Pd<sub>2</sub>FePt<sub>3</sub>Co<sub>2</sub>Ni<sub>2</sub> [I4mm, no. 107] by DFT-r2SCAN (remark: doubtful: it includes the strain energy of another functional's geometry) => PdFe<sub>2</sub>CoNi–PdPt<sub>2</sub>CoNi mixing energy (P4mm endmembers as reference) 14.27 meV per atom